Simulation summary

Experiment gives FeSi2 (P4/mmm) a bulk modulus of 182 GPa (α). α-FeSi₂ was studied in DFT-r2SCAN, where its volume scaling exponent of the magnetic moment equals 5.84 and its hydrostatic bulk modulus equals 193 GPa.
GdPa₂O₆ in Immm was studied in DFT-HSE06, where its calculated bandgap energy equals 0.00 eV.
SrAg9Bi2 in R-3m was studied in DFT-r2SCAN, where its d_NN(Ag–Ag) equals 2.81 angstrom, its minimum silver–bismuth bond distance d_min equals 3.29 angstrom and its minimum strontium–silver bond distance d_min equals 3.30 angstrom.
Tl₂MgU₂Se₆ in C2/m was studied in r²SCAN+rVV10, where its minimum magnesium–selenium bond distance d_min equals 2.77 angstrom, its minimum uranium–selenium bond distance d_min equals 2.82 angstrom and its minimum thallium–selenium bond distance d_min equals 3.28 angstrom.
Within DFT-r2SCAN, K₂Al₂Sb₃ in P2₁/c is found to have a r²SCAN bandgap excluding SOC of 1.18 eV.
LiCmF₄ in I4₁/a was studied in DFT-r2SCAN, where its magnitude of the Cm spin magnetic moment with spin-orbit coupling equals 6.27 μB.
Within DFT-r2SCAN, TaNb2C2 in Immm (remark: metallic, and in good metals electrons carry most of the heat) is found to have an electronic thermal conductivity from the Wiedemann–Franz law at 300 K of 42 W m⁻¹ K⁻¹, a Pugh's ratio B/G of 1.78, a longitudinal wave velocity of 6.57 km/s, a transverse wave speed c_T of 3.72 km/s, a Debye sound velocity v_D of 4.14 km/s, a Debye temperature T_D of 523 K and a minimal lattice thermal conductivity (k_min) of 1.4 W m⁻¹ K⁻¹.
Within r²SCAN+rVV10, KCrP₂Se₂S₅ in C2 is found to have a largest magnetic moment from the spin density integrated over an atomic sphere of 2.74 μB.